Calculated properties

r2SCAN+rVV10 gives the band of the symmetric N-C stretch of CH3 bonded to N (mixed with the rock of CH3 bonded to N; one mode per cell) at the reacting site after the step SiMe3(NMe2) → SiMe3* + NMe2* on bare Al(111) (1.1 nm² cell) (remark: not checked against measurements; the product may have lower forms) an IR intensity per cell from the dynamic dipole normal to the surface of 21 km/mol.
r2SCAN+rVV10 predicts that Li-doped rocksalt Zn0.67Mg0.33O with 4.17% cation substitution and charge-compensating vacancies on 2.08% of the oxygen sites (zero external stress, random alloy modelled by one Zn30Mg16Li2O47 SQS) (remark: not checked against measurements) has a unit-cell edge length a of 4.230 Å.
binary-encounter-Bethe (BEB) theory on G0W0 levels//ωB97X-D3(BJ) gives gaseous PdH(hfac) (name: (hexafluoroacetylacetonato)hydridopalladium) (remark: not checked against measurements) a Maxwell-averaged electron ionisation rate coefficient ⟨σv⟩ at T_e = 2 eV of 3.2e-16 m³/s, a Maxwell-averaged electron ionisation rate coefficient ⟨σv⟩ at T_e = 3 eV of 2.9e-15 m³/s, a Maxwell-averaged electron ionisation rate coefficient ⟨σv⟩ at T_e = 5 eV of 2.1e-14 m³/s and a Maxwell-averaged electron ionisation rate coefficient ⟨σv⟩ at T_e = 10 eV of 1.3e-13 m³/s.
rev-vdW-DF2 with HSE06 band edges predicts that N substituting for O (N_{O}) in antiferroelectric ZrPbO3 (4f site, 2 Zr neighbours at a mean 2.05 Å, elemental reservoirs) (remark: not checked against measurements) has a formation energy ΔE_f with the Fermi level at the center of the bandgap of 4.19 eV and an energetically most favorable charge state, Fermi level halfway between VBM and CBM of -1 e.
r2SCAN predicts that diffusion of tin along the Σ3 (111)[1-10] symmetrical tilt grain boundary in face-centered cubic rhodium (remark: this method missed its lab check) has an E(substitutional Sn) − E(most stable Sn state there) of 0.00 eV and a substitutional tin–rhodium vacancy pair energy relative to the most stable tin state there of 1.32 eV.
r2SCAN gives the (10-10) surface of Al3Pd2 (space group P-3m1) (D513 structure, 18.2 Å slab, relaxed in the 1×1 cell, cut between atomic planes 1.22 Å apart, with Al outermost on one side and Pd and Al on the other, on the side cut with Al outermost, for the Al atom 1.26 Å below the outermost atom) an outward relaxation relative to the bulk-terminated position of -0.11 Å, a magnitude of the lateral shift from the unrelaxed bulk position of 0.07 Å, a net Bader charge of 1.50 e and a d_min(Al-Pd) of 2.531 Å.
rev-vdW-DF2 gives the band of the umbrella of CH3 bonded to O (one mode per cell) at the reacting site after the step O-H* + SiMe3(OMe) → O-SiMe2(OMe)* + CH4 on SiO2(101) (α-cristobalite, 4.9 single silanols/nm²) (in-plane cell area of 1.6 nm²) (remark: not checked against measurements; the product may have lower forms) an IR intensity per cell from the dynamic dipole normal to the surface of 0.2 km/mol.
PBEsol ΔSCF on r2SCAN+rVV10 geometries predicts that an I atom (in I3Ti; bonded to Ti, and to Hf of the surface) of reacted TiI4 (split into I3Ti (on Hf and O) and I (on Hf)) on bare monoclinic HfO2(-111) (coverage 0.76 per nm²) (remark: not checked against measurements; other products may be lower) has a core-level I 3d5/2 binding-energy shift (relative to I bonded to Ti in gaseous titanium tetraiodide) of -1.37 eV.
optB88-vdW on rev-vdW-DF2 geometries predicts that an ordered monolayer of the phosphonic acid C12H27O3P (R-PO(OH)2 → RPO3H* + ½ H2, R = dodecyl) on bare Ti(0001) (3.37 molecules per nm², 1 per cell) (remark: not checked against measurements; r2SCAN+rVV10's magnetism here may be an artefact; noisy by about 0.05 eV) has a work function of the bare surface of 4.58 eV.
r2SCAN+rVV10 with HSE06 band edges + a hydrogenic model with r2SCAN's band mass predicts that B substituting for Pb (B_{Pb}) in B1 PbS (growth conditions chosen to minimise the dopant's formation energy, chemical potentials of -0.24 eV (B) and -0.54 eV (Pb) referenced to the elements) (remark: not checked against measurements) has a formation energy at the VBM for charge state 0 of 1.58 eV.
RPBE//r2SCAN+rVV10 predicts that the removal of one surface atom as Ge(g) on H-terminated Ge(111) (one H per top Ge) with 2.4 O per nm² adsorbed (surface area of 1.25 nm² per cell) (remark: not checked against measurements; an upper bound) has an E_removal (easiest site found, any ligands from the surface) of 4.70 eV.
ωB97M-V//r2SCAN+rVV10 gives the reaction Li(PEt3)* + F* → Li vacancy + LiF(PEt3)(g) at a top Li atom (originally bonded to 5 F) on LiF(100) (1.18 nm² cell) (remark: not checked against measurements) an energy change on desorption of the etch product of 3.88 eV.
HSE06-D3(BJ)//r2SCAN+rVV10 with a CCSD(T) cluster correction gives the etch step (*Si)(*SiH)2SiH + I(g) → (*Si)(*SiH)2Si• + HI(g) (I• taking H) on Si(110) with a single hydrogen atom chemisorbed on each first-layer silicon atom (simulation cell of 1.25 nm²) (remark: this method missed its lab check on barriers; a barrierless path may exist; no saddle was found; semilocal DFT tends to lower or remove radicals' barriers) an activation barrier relative to the adsorbed reactants of 0.47 eV.
DD-PBE0 on HSE06 geometries gives Zn substituting for Sn adjacent to Ta substituting for Sn (Zn_{Sn}–Ta_{Sn}) in rutile SnO2 (charge 0, spin 1/2, about Cs symmetry, nucleus: Sn with 6 O at 2.01 to 2.08 Å, 4.7 Å from the atom with the most spin) (remark: the isotropic part lacks core polarization) a Fermi contact term of the ¹¹⁹Sn hyperfine interaction of 14.7 MHz and an A_dip(¹¹⁹Sn) (A∥ = A_iso + 2A_dip) of 0.33 MHz.
PBEsol on r2SCAN geometries gives In substituting for P (In_{P}) in MoP (space group P-6m2) (chemical-potential range limited by precipitation of the pure elements or by vacancies forming spontaneously, without other compounds as competing phases) (remark: not checked against measurements) a solution energy of In under Mo-rich conditions, relative to bulk In of 2.09 eV and a solution energy of In under P-rich conditions, relative to bulk In of 3.61 eV.
r2SCAN+rVV10 gives Nb substituting for As (Nb_{As}) in As2Se3 (space group C2/m) (at the 4i position with 6 Se nearest neighbours at 2.68 Å on average) (remark: this charge state isn't settled) a QTAIM charge of the Nb atom with the defect in the 0 charge state of 1.71 e.